Calculated properties

Compound, Symmetry, Theory, Result
OsHCl6, "P-1, No. 2", r2SCAN+rVV10 shifted to the HSE06 gap, refractive index at 589 nm in a direction 30° from the a axis 2.47; refractive index at 589 nm for light polarized at 36° to b 2.79; refractive index at 589 nm for light polarized at 66° to b 3.31
C8H16O4, "I4, No. 79", r2SCAN+rVV10 shifted to the HSE06 gap, "refractive index at 589 nm (E ⊥ c) 1.58; n (E ∥ c, λ = 589 nm) 1.56"
Ra2Cu2NpS5, "C2/m, No. 12", r2SCAN shifted to the HSE06 gap, refractive index n for 589 nm light polarised nearly normal to the b–c plane 2.61; refractive index at 10° from [001] at a wavelength of 589 nm 3.13; refractive index n along [010] at λ = 589 nm 3.20
BaCa2CdBr8, "P2/m, No. 10", r2SCAN+rVV10 shifted to the HSE06 gap, refractive index at 30° from [001] at a wavelength of 589 nm 1.84; refractive index at 589 nm in a direction 31° from the a axis 1.85; refractive index n along [010] at λ = 589 nm 1.87
K5SbO4Br2, "Amm2, No. 38", r2SCAN+rVV10 shifted to the HSE06 gap, "index of refraction for a-polarized light (589 nm) 1.68; refractive index n along [010] at λ = 589 nm 1.68; n (E ∥ c, λ = 589 nm) 1.69"
Sr3P2S8, "R-3c, No. 167", r2SCAN+rVV10 shifted to the HSE06 gap, "refractive index at 589 nm (E ⊥ c) 2.16; n (E ∥ c, λ = 589 nm) 2.14"
K5ClF4, "R-3m, No. 166", r2SCAN shifted to the HSE06 gap, "refractive index at 589 nm (E ⊥ c) 1.45; n (E ∥ c, λ = 589 nm) 1.46"
RbMnF4·H2O, "C2/c, No. 15", r2SCAN+U shifted to the HSE06 gap, refractive index at 589 nm normal to the ab plane 1.47; index of refraction for a-polarized light (589 nm) 1.52; refractive index n along [010] at λ = 589 nm 1.54
K2AgH3, Cmce, r2SCAN shifted to the HSE06 gap, "index of refraction for a-polarized light (589 nm) 1.97; refractive index n along [010] at λ = 589 nm 1.92; n (E ∥ c, λ = 589 nm) 1.95"
BaAg2SnSe2S2, "C2, No. 5", r2SCAN+rVV10 shifted to the HSE06 gap, refractive index n for 589 nm light polarised nearly normal to the b–c plane 2.64; refractive index at 5° from [001] at a wavelength of 589 nm 2.88; refractive index n along [010] at λ = 589 nm 2.92
NaBr·H2O, Pmma, r2SCAN+rVV10 shifted to the HSE06 gap, "index of refraction for a-polarized light (589 nm) 1.57; refractive index n along [010] at λ = 589 nm 1.63; n (E ∥ c, λ = 589 nm) 1.64"
C13H12N2O2, "P-1, No. 2", r2SCAN+rVV10 shifted to the HSE06 gap, refractive index at 589 nm in a direction 6° from the a axis 1.59; refractive index at 31° from [001] at a wavelength of 589 nm 1.81; refractive index at 589 nm for light polarized at 57° to b 1.88
Tl2AgAsCl6, "I4/m, No. 87", r2SCAN+rVV10 shifted to the HSE06 gap, "refractive index at 589 nm (E ⊥ c) 2.43; n (E ∥ c, λ = 589 nm) 2.49"
C2H6KO10P2V2, P-1, r2SCAN+U+rVV10 shifted to the HSE06 gap, refractive index at 589 nm for light polarized at 49° to b 1.70; refractive index at 17° from [001] at a wavelength of 589 nm 1.72; refractive index at 589 nm in a direction 44° from the a axis 1.86
Ti4Ge(PO4)6, "R3, No. 146", r2SCAN+U shifted to the HSE06 gap, "refractive index at 589 nm (E ⊥ c) 1.89; n (E ∥ c, λ = 589 nm) 1.90"
C17H9Cl2NO3Pb, "P-1, No. 2", r2SCAN+rVV10 shifted to the HSE06 gap, refractive index at 589 nm in a direction 26° from the a axis 1.77; refractive index at 6° from [001] at a wavelength of 589 nm 2.43; refractive index at 589 nm for light polarized at 19° to b 2.89
Rb2Ag2SrBr6, "C2/m, No. 12", r2SCAN+rVV10 shifted to the HSE06 gap, refractive index at 10° from [001] at a wavelength of 589 nm 1.76; refractive index n along [010] at λ = 589 nm 1.79; refractive index at 589 nm in a direction 19° from the a axis 1.84
C6PF15, "R-3, No. 148", r2SCAN+rVV10 shifted to the HSE06 gap, "refractive index at 589 nm (E ⊥ c) 1.51; n (E ∥ c, λ = 589 nm) 1.48"
BaCaFeN2, "C2/m, No. 12", r2SCAN shifted to the HSE06 gap, "refractive index at 589 nm in a direction 3° from the a axis 2.86; refractive index n along [010] at λ = 589 nm 3.33; n (λ = 589 nm, E nearly ⊥ ab) 3.84"
K2MgCdSb2, "P-4m2, No. 115", r2SCAN+rVV10 shifted to the HSE06 gap, "refractive index at 589 nm (E ⊥ c) 3.56; n (E ∥ c, λ = 589 nm) 3.26"
Rb2MgBe2Se4, C2/m, r2SCAN shifted to the HSE06 gap, "n (λ = 589 nm, E nearly ⊥ ab) 2.20; refractive index n along [010] at λ = 589 nm 2.25; refractive index at 589 nm in a direction 3° from the a axis 2.26"
BaPr2PtO5, "P4/mbm, No. 127", r2SCAN shifted to the HSE06 gap, "refractive index at 589 nm (E ⊥ c) 2.28; n (E ∥ c, λ = 589 nm) 2.31"
RbNaSnO3, "C2/c, No. 15", r2SCAN shifted to the HSE06 gap, index of refraction for a-polarized light (589 nm) 1.73; refractive index n along [010] at λ = 589 nm 1.77; refractive index at 589 nm normal to the ab plane 1.78
ZnMo2O4, "P-1, No. 2", r2SCAN+U shifted to the HSE06 gap, refractive index at 589 nm for light polarized at 36° to b 1.70; refractive index at 589 nm in a direction 45° from the a axis 1.93; refractive index at 16° from [001] at a wavelength of 589 nm 2.22
Cs2DyLuS4, P-3m1, r2SCAN+rVV10 shifted to the HSE06 gap, "refractive index at 589 nm (E ⊥ c) 2.31; n (E ∥ c, λ = 589 nm) 2.25"
RbSb(SO4)2, "R32, No. 155", r2SCAN shifted to the HSE06 gap with spin–orbit coupling, "refractive index at 589 nm (E ⊥ c) 1.78; n (E ∥ c, λ = 589 nm) 1.80"
NaCeNiF6, "P-31c, No. 163", r2SCAN+U shifted to the HSE06 gap, "refractive index at 589 nm (E ⊥ c) 1.50; n (E ∥ c, λ = 589 nm) 1.45"
SrGaPuO5, C2/c, r2SCAN shifted to the HSE06 gap, refractive index n along [010] at λ = 589 nm 2.01; refractive index at 589 nm in a direction 12° from the a axis 2.03; refractive index at 11° from [001] at a wavelength of 589 nm 2.13
Sr3Sc(BO3)3, "R-3, No. 148", r2SCAN shifted to the HSE06 gap, "refractive index at 589 nm (E ⊥ c) 1.74; n (E ∥ c, λ = 589 nm) 1.76"
BaPbBr2F2, "P4mm, No. 99", r2SCAN shifted to the HSE06 gap, "refractive index at 589 nm (E ⊥ c) 2.05; n (E ∥ c, λ = 589 nm) 1.98"
AcBiV2O8, "I-4m2, No. 119", r2SCAN shifted to the HSE06 gap with spin–orbit coupling, "refractive index at 589 nm (E ⊥ c) 2.12; n (E ∥ c, λ = 589 nm) 2.36"
SrLa2GeN4, "Cmcm, No. 63", r2SCAN shifted to the HSE06 gap, "index of refraction for a-polarized light (589 nm) 2.89; refractive index n along [010] at λ = 589 nm 2.83; n (E ∥ c, λ = 589 nm) 2.72"